DFT results

cubic Er1 O6 Re1 Sr2 (space group Fm$\bar{3}$m) by HSE06 (remark: 4f levels left out) => computed least direct gap 1.31 eV
trigonal Ac1 O6 U1 Y1 (space group P$\bar{3}$1c) by HSE06 => computed least direct gap 4.04 eV, computed band gap with spin-orbit coupling 3.78 eV, computed least direct gap with spin-orbit coupling 3.78 eV